Computed values

When Cl substituting for O in RuO2 (P42/mnm) (6.25% Cl) is calculated with GGA-PBEsol (remark: doubtful: the average over energy may be far from the value at the Fermi level itself, and can even change the other way), the DOS within ~0.4 eV of EF is 0.628 states/eV per atom.
When As substituting for S (site 1 of 2) in SnSTe (P3m1) (1 in 8) is calculated with rev-vdW-DF2, the DOS within ~0.4 eV of EF is 0.411 states/eV per atom.